Calculated properties

We ran rev-vdW-DF2 on the band of the Si-O stretch of OH bonded to Hf and Si (one mode per cell) at the reacting site after the step O-H* + HfBr4 → O-HfBr3* + HBr on α-cristobalite SiO2(101) with 4.9 single silanols per nm² (1.6 nm² cell) (remark: not checked against measurements; the product may have lower forms; less sure, as it couples to atoms that were held) and found that its integrated IR absorption intensity per cell, polarised along the surface normal is 35 km/mol.